According to HSE06 hybrid DFT, Mo_i in monoclinic HfO2 (P21/c, No. 14) (spin state with total moment 1 μB for defect charge +3 and 2 μB for defect charge +2, metastable form of the defect at charge +2) (remark: a lower electronic state was found; such energies were too low in their lab check) has a vertical PL energy, conduction band electron captured by the defect at q = +3 of 1.16 eV and a vertical excitation energy from the defect level to the CBM, initial charge state +2 of 4.04 eV.